DFT results

## tetragonal Ba₃O₉SnTi₂ (P4/mmm), under 8 GPa pressure
optB88-vdW results
computed smallest direct gap: 2.038 eV

## tetragonal ordered AlP₀.₅As₀.₅ (P4̄m2), at the lattice parameters of Ga₂PAs
HSE06@PBE results
computed smallest direct gap: 2.123 eV

## CuAu-ordered GaAs₀.₅Sb₀.₅, +2.4% (001) biaxial strain
PBE0 results
remark: doubtful: the run may have ended in a false, metastable or unconverged electronic or spin state
computed smallest direct gap: 0.346 eV
observed: unstrained GaAs0.5Sb0.5 (alloy, F-43m): band gap = 0.81 eV

## Mg3Zn5O8 (Pm), +2.25% shear strain between [001] and [010]
PBE0@PBE results
computed smallest direct gap: 4.004 eV

## SnHfSiO6 (P2), -2% biaxial strain in the (001) plane
HSE06@PBE results
computed smallest direct gap: 5.190 eV

## B1 potassium fluoride
HSE06@PBE results
computed smallest direct gap: 8.389 eV
observed: band gap = 11.0 eV (rock-salt, approximate)

## Cd3SeTe2 (Imm2), +1.2% shear strain between [010] and [100]
DFT-LDA results
computed smallest direct gap: 0.531 eV

## CuAu-ordered Al₀.₅Ga₀.₅As (P4̄m2), -1.5% (110) biaxial strain
r²SCAN results
computed smallest direct gap: 1.548 eV